Computed values

Compound & System & Functional & Remark & Energy of the segregated solute minus that of the solute on an interstitial site in bulk W [eV] \\
\hline
H at the Σ3 (111)[1-10] symmetric tilt grain boundary in bcc W & most stable interstitial site, one solute atom per 0.70 nm² & r2SCAN & this method missed its lab check & -1.18 \\